First-principles data

compound; system; theory; remark; result
adsorbate-free Ni(111) surface; ordered monolayer of the phosphonic acid C7H9O3P (R-PO(OH)2 → RPO3H* + ½ H2, R = benzyl), 3.85 molecules per square nanometre, with 2 in the computational cell; BEEF-vdW on rev-vdW-DF2 geometries; "this kind of calculation missed its lab check; such changes were mostly too negative"; change in work function on coating -1.64 eV
bare w-ZnO(10-10); ordered monolayer of the carboxylic acid C13H10O2 (R-COOH → RCOO* + H*, R = biphenyl-4-yl, H* on a surface anion), 2.98 molecules per square nanometre, with 1 in the computational cell; rev-vdW-DF2; "this kind of calculation missed its lab check; such changes were mostly too negative"; change in work function on coating (the step in the vacuum level, with no band bending) -1.11 eV
adsorbate-free Cu(100) surface; ordered monolayer of the carboxylic acid C8H8O2 (R-COOH → RCOO* + ½ H2, R = benzyl), 3.94 molecules per square nanometre, with 2 in the computational cell; rev-vdW-DF2; "this kind of calculation missed its lab check; such changes were mostly too negative"; change in work function on coating -0.63 eV
bare Pt(111); ordered monolayer of the carboxylic acid C12H24O2 (R-COOH → RCOO* + ½ H2, R = undecyl), 3.75 molecules per nm², 1 per cell; optB88-vdW on rev-vdW-DF2 geometries; "this kind of calculation missed its lab check; such changes were mostly too negative; noisy by about 0.05 eV"; change in work function on coating -1.86 eV
bare β-Ga2O3(010); ordered monolayer of the sulfonic acid C12H26O3S (R-SO3H → RSO3* + H*, R = dodecyl, H* on a surface anion), 4.37 molecules per nm², 3 per cell; r2SCAN+rVV10 on rev-vdW-DF2 geometries; "this kind of calculation missed its lab check; such changes were mostly too negative"; change in work function on coating (the step in the vacuum level, with no band bending) -1.21 eV
adsorbate-free Ag(111) surface; ordered monolayer of the alcohol C8H18O (R-OH → RO* + ½ H2, R = octyl), 5.56 molecules per square nanometre, with 2 in the computational cell; rev-vdW-DF2; "this kind of calculation missed its lab check; such changes were mostly too negative"; change in work function on coating -0.78 eV
bare θ-TaN(0001), ending in Ta; ordered monolayer of the thiol C10H5F17S (R-SH → RS* + ½ H2, R = 1H,1H,2H,2H-perfluorodecyl), 3.36 molecules per square nanometre, with 1 in the computational cell; r2SCAN+rVV10 on rev-vdW-DF2 geometries; "this kind of calculation missed its lab check; such changes were mostly too negative"; change in work function on coating -0.71 eV
adsorbate-free Ta(110) surface; ordered monolayer of the phosphonic acid C6H2F5O3P (R-PO(OH)2 → RPO3H* + ½ H2, R = pentafluorophenyl), 4.35 molecules per square nanometre, with 2 in the computational cell; optB88-vdW on rev-vdW-DF2 geometries; "this kind of calculation missed its lab check; such changes were mostly too negative; noisy by about 0.05 eV"; change in work function on coating -1.06 eV
adsorbate-free Ru(10-10) surface; ordered monolayer of the amine C12H27N (R-NH2 → RNH2*, R = dodecyl), 3.49 molecules per square nanometre, with 2 in the computational cell; r2SCAN+rVV10 on rev-vdW-DF2 geometries; "this kind of calculation missed its lab check; such changes were mostly too negative"; change in work function on coating -2.34 eV
hydroxylated rutile SnO2(110), with 4.7 terminal OH and 4.7 bridging OH per nm²; ordered monolayer of the silanetriol C4H12O3Si (O-H* + R-Si(OH)3 → O-Si(OH)2R* + H2O, R = butyl), 3.11 molecules per square nanometre, with 2 in the computational cell; optB88-vdW on rev-vdW-DF2 geometries; "this kind of calculation missed its lab check; sensitive to the slab's thickness; such changes were mostly too negative; the silanes aren't cross-linked; includes a rearrangement of the surface"; change in work function on coating (the step in the vacuum level, with no band bending) -0.05 eV
adsorbate-free Re(0001) surface; ordered monolayer of the amine C12H27N (R-NH2 → RNH2*, R = dodecyl), 3.81 molecules per square nanometre, with 1 in the computational cell; rev-vdW-DF2; "this kind of calculation missed its lab check; such changes were mostly too negative"; change in work function on coating -2.70 eV
clean ZrN(100); ordered monolayer of the carboxylic acid C7H6O2 (R-COOH → RCOO* + ½ H2, R = phenyl), 3.82 molecules per square nanometre, with 2 in the computational cell; r2SCAN+rVV10 on rev-vdW-DF2 geometries; "this kind of calculation missed its lab check; such changes were mostly too negative"; change in work function on coating 0.06 eV